DFT results

Crystal; Symmetry; Case; Method; Result
MgCoNi2B; P4/mmm; -; DFT-PBEsol; "elastic stiffness coefficient c44 72.55 GPa; isotropic Poisson ratio (VRH) 0.284; polycrystalline longitudinal sound velocity 6.755 km s⁻¹; polycrystalline shear wave velocity 3.709 km s⁻¹; θ_D from elastic constants 553.9 K"
Co4PtCu4; I4/mmm; -; MACE-MPA-0 (machine-learned potential); "elastic stiffness coefficient c44 106.6 GPa; isotropic Poisson ratio (VRH) 0.311; polycrystalline longitudinal sound velocity 4.951 km s⁻¹; polycrystalline shear wave velocity 2.592 km s⁻¹; θ_D from elastic constants 376.4 K"
NbAu2Co; P4/mmm; on the lattice of NbIr2Co; PET-OMat-S (machine-learned potential); "elastic stiffness coefficient c44 122.1 GPa; isotropic Poisson ratio (VRH) 0.426; polycrystalline longitudinal sound velocity 4.894 km s⁻¹; polycrystalline shear wave velocity 1.758 km s⁻¹; θ_D from elastic constants 245.2 K"
Ba2OsP2; I4/mmm; -; MACE-MPA-0 (machine-learned potential); "elastic stiffness coefficient c44 2.35 GPa; isotropic Poisson ratio (VRH) 0.379"